Simulation summary

Ge-doped AlAs (F-43m, 3.4×10²⁰ cm⁻³, 1.56% of As sites substituted) (periodic neutral impurities, r2SCAN lattice of the undoped host, spin-orbit coupling neglected) was studied in TASK on r2SCAN geometries (remark: not checked against measurements; its carriers are neither clearly free nor bound; the valence band edge is ill-defined), where its mean energy of the minority-spin Ge p level in the valence band (above the valence band edge) equals -0.130 eV, its bottom of the minority-spin Ge p level in the valence band (above the valence band edge) equals -0.20 eV, its top of the minority-spin Ge p level in the valence band (above the valence band edge) equals -0.050 eV, its filling of the minority-spin Ge p level in the valence band equals 100 % and its share on Ge of the minority-spin Ge p level in the valence band equals 29 %.